First-principles data

Compound  Symmetry  System  Theory  Remark  C$_Q$(⁶⁹Ga) [MHz]  ∫(ρ↑ − ρ↓) dV over the atom's Voronoi cell [electrons]
α-GaN  -  boron on the gallium site, charge +1, spin 1/2, about C3v symmetry, nucleus: Ga with 4 N at 1.95 Å, 2.96 Å from the atom with the most spin  r2SCAN on HSE06 geometries  -  0.42  -0.004
beta-Ga$_2$O$_3$  C2/m  phosphorus on the oxygen site, charge 0, spin 1/2, on the O site with 3 Ga at a mean 1.91 Å, about Cs symmetry, nucleus: Ga with 4 O at 1.84 to 1.87 Å, 3.06 Å from the atom with the most spin, mean of 2 alike  DD-PBE0 on HSE06 geometries  this charge is never the stable one  18.4  0.010
InGaZnO4  P2/m  Zn on Ga's site next to Zn on Ga's site, Ga and Zn ordered in rows, charge -1, spin 1/2, about Cs symmetry, nucleus: Ga with 5 O at 1.88 to 2.03 Å, 4.0 Å from the atom with the most spin, mean of 2 alike  PBEsol on HSE06 geometries  -  -3.16  0.000